{"compound": "CdNaSe", "space_group": "#2", "method": "r²SCAN + spin-orbit coupling", "VB spin splitting [meV]": 0.00, "valence-band spin-splitting strength αv [eV Å]": 0.00, "energy separation of the spin-split conduction bands [meV]": 0.00, "spin-splitting parameter α of the conduction band [eV Å]": 0.00}
{"compound": "Sr2NaIO6", "space_group": "#14", "method": "r²SCAN + spin-orbit coupling", "VB spin splitting [meV]": 0.00, "valence-band spin-splitting strength αv [eV Å]": 0.00, "energy separation of the spin-split conduction bands [meV]": 0.00, "spin-splitting parameter α of the conduction band [eV Å]": 0.00}
{"compound": "Al3Ca3N5", "space_group": "#2", "method": "r²SCAN + spin-orbit coupling", "VB spin splitting [meV]": 0.00, "valence-band spin-splitting strength αv [eV Å]": 0.00, "energy separation of the spin-split conduction bands [meV]": 0.00, "spin-splitting parameter α of the conduction band [eV Å]": 0.00}
{"compound": "AuBa2As", "space_group": "#225", "method": "r²SCAN + spin-orbit coupling", "VB spin splitting [meV]": 0.00, "valence-band spin-splitting strength αv [eV Å]": 0.00, "energy separation of the spin-split conduction bands [meV]": 0.00, "spin-splitting parameter α of the conduction band [eV Å]": 0.00}
{"compound": "C7H6N2S", "space_group": "P21/m", "method": "r²SCAN + spin-orbit coupling", "VB spin splitting [meV]": 0.00, "valence-band spin-splitting strength αv [eV Å]": 0.00, "energy separation of the spin-split conduction bands [meV]": 0.00, "spin-splitting parameter α of the conduction band [eV Å]": 0.00}
{"compound": "PdBi2Ag2O6", "space_group": "#12", "method": "r²SCAN + spin-orbit coupling", "VB spin splitting [meV]": 0.00, "valence-band spin-splitting strength αv [eV Å]": 0.00, "energy separation of the spin-split conduction bands [meV]": 0.00, "spin-splitting parameter α of the conduction band [eV Å]": 0.00}
{"compound": "C15H12N6O3Zn", "space_group": "#2", "method": "r²SCAN + spin-orbit coupling", "VB spin splitting [meV]": 0.00, "valence-band spin-splitting strength αv [eV Å]": 0.00, "energy separation of the spin-split conduction bands [meV]": 0.00, "spin-splitting parameter α of the conduction band [eV Å]": 0.00}
{"compound": "AuHgSe", "space_group": "#12", "method": "r²SCAN + spin-orbit coupling", "VB spin splitting [meV]": 0.00, "valence-band spin-splitting strength αv [eV Å]": 0.00, "energy separation of the spin-split conduction bands [meV]": 0.00, "spin-splitting parameter α of the conduction band [eV Å]": 0.00}